## a-InGaZnO4 obtained at a quenching rate of 3 K ps⁻¹, Zn atom (bonded to 4 O; 2.78 Å from the defect) at an O vacancy holding one H (charge -1; as H on metal; the missing O was bonded to 1 Ga and 3 Zn; nearest metals Zn at 2.0 Å, Ga at 2.0 Å, In at 2.1 Å, Zn at 2.8 Å and Ga at 2.9 Å)
LAK on r²SCAN geometries results
remark: such values missed their lab check; a learned potential made the glass; metals trap two of the electrons, and in HSE06 such forms are almost never as stable as charge +1
zinc-67 quadrupolar coupling C_Q: -29.8 MHz

## Ga-Zn-O in the amorphous phase (Ga:Zn at. ratio 2:1), Ga atom (bonded to 4 O; 3.98 Å from the defect) at interstitial H (charge -1; as H on metal; nearest metals Ga at 1.6 Å, Ga at 2.1 Å, Ga at 2.9 Å, Zn at 3.1 Å and Zn at 3.2 Å)
r2SCAN results
remark: not checked against measurements; a learned potential made the glass; usually not the lowest form at this charge; includes a lasting rearrangement of the glass; without the cell's charged background, about 0.2 eV higher per unit of positive charge; with the core hole its sign may differ
initial-state Ga 1s core-level binding energy shift relative to the Ga average in the defect-free film: 0.10 eV
Ga 1s binding energy shift without final-state effects, relative to the same atom in the absence of the defect: 0.03 eV

## adsorbed Au atom (Au_ad) on free-standing monolayer 1T-HfS2
HSE06 results
remark: depends on the cell's size; such values missed their lab check
(0/−1) acceptor level above the valence band: 2.01 eV
(0/−1) acceptor level below the conduction band: 0.17 eV
vacuum-referenced (0/-1) charge transition level: -5.05 eV

## breakup of the free negative ion MoF3(NH2)⁻ into MoF2(NH2)⁻ and F fragments
ωB97M-V//ωB97X-D3(BJ) results
remark: not checked against measurements; a ground state's spin is unsure
0 K dissociation energy: 5.41 eV

## Mg in place of one Co atom 0.1 Å below the Co/Si-terminated CoSi(100) surface, Mg relaxes off the site
r²SCAN+rVV10 on rescaled rev-vdW-DF2 geometries results
remark: the same calculation in rev-vdW-DF2 missed its lab check on pure metals; the slab may have a lower magnetic state; the clean slab may be magnetic
ΔE for host + Mg(s) → host with Mg replacing one Co + Co(s, ferromagnetic): 0.07 eV

## a-InGaZnO (In:Ga:Zn = 2:1:1), O atom (neighbours Zn at 1.87 Å (which has 4 O), In at 2.16 Å (6 O), In at 2.25 Å (5 O), In at 2.26 Å (5 O); 2.75 Å from the defect) at an O vacancy (charge +2; the missing O was bonded to 3 In and 1 Zn; nearest metals In at 2.2 Å, In at 2.2 Å, In at 2.4 Å, Zn at 2.9 Å and In at 3.6 Å)
LAK on r²SCAN geometries results
remark: such values missed their lab check; a learned potential made the glass; includes a lasting rearrangement of the glass
nuclear quadrupole coupling constant C_Q of ¹⁷O: 0.49 MHz
ηQ: 0.65

## TaCl5 adsorbed on Si(100)-(2×1) with one NH2 and one H per dimer, all NH2 on the same side of the row, molecular adsorption, coverage 0.85 nm⁻²
r²SCAN+rVV10 results
remark: not checked against measurements
ΔE_ads (negative means binding): -1.62 eV

## HCl on I-precovered Rh(111) (6.0 I/nm²), surface cell area 1.01 nm²
rev-vdW-DF2 results
internal Cl-H bond length of the adsorbate: 1.34 Å

## gaseous TiEtCl, name: chloro(ethyl)titanium
r²SCAN-D4//ωB97X-D3(BJ) results
remark: not checked against measurements; a ground state's spin is unsure
adiabatic electron affinity including structural rearrangement of the anion: 0.72 eV
vertical detachment energy of the rearranged anion: 1.03 eV

## Hf(OiPr)4 adsorbed on TiN(111), with a full layer of O in the places of the next N, and H on one O in three, molecular adsorption, coverage 0.62 nm⁻²
r²SCAN+rVV10 results
remark: not checked against measurements; an idealized termination; counts from the monomer, though the vapour can be largely dimers
ΔE_ads (negative means binding): -2.76 eV

## the reaction Ru(CH3)Cp(CO)2* + O* → Ru(cyclo[CCHCHCHCH])(CH3)(CO)2* + OH* on Ru(0001)
r²SCAN+rVV10//rev-vdW-DF2 results
remark: the same calculation in rev-vdW-DF2 missed its lab check
barrier height from the separately adsorbed reactants: 1.27 eV

## SiH4 adsorbed on monolayer WS2 (freestanding), molecular adsorption, coverage 0.72 nm⁻²
r²SCAN+rVV10 results
total Bader charge summed over the adsorbate atoms, net of nuclear charge: 0.00 e
change in vacuum level on adsorption: 0.00 eV